According to ωB97M-V//ωB97X-D3(BJ), gaseous Pt(CH3C(O)O)F5 has a lowest-energy spin multiplicity of 3.
According to ωB97M-V//ωB97X-D3(BJ), gaseous MnCp(CO)(PF3) (name: carbonyl(cyclopentadienyl)(trifluorophosphine)manganese) (remark: a ground state's spin is unsure) has a multiplicity of the most stable spin state of 3.
According to ωB97M-V//ωB97X-D3(BJ), gaseous Pd(NH2)(hfac) (name: amido(hexafluoroacetylacetonato)palladium) has a multiplicity of the most stable spin state of 1.
According to ωB97M-V//ωB97X-D3(BJ), gaseous MnCp(CO)(NCMe) (name: (acetonitrile)(carbonyl)(cyclopentadienyl)manganese) (remark: a ground state's spin is unsure) has a multiplicity of the most stable spin state of 3.
At the ωB97M-V//ωB97X-D3(BJ) level, gaseous Ni(Me-amd)2⁺ (cation of: bis(N,N'-dimethylacetamidinato)nickel) shows a multiplicity of the most stable spin state of 2.
According to ωB97M-V//ωB97X-D3(BJ), gaseous NiF(iPr-amd)⁻ (anion of: (N,N'-diisopropylacetamidinato)fluoronickel) has a multiplicity of the most stable spin state of 2.
According to ωB97M-V//ωB97X-D3(BJ), gaseous Ir(CH3NC(CH3)NCH2)(CO)2 has a lowest-energy spin multiplicity of 2.
According to ωB97M-V//ωB97X-D3(BJ), gaseous Mo(CO)5(py)⁻ (anion of: pentacarbonyl(pyridine)molybdenum) has a multiplicity of the most stable spin state of 2.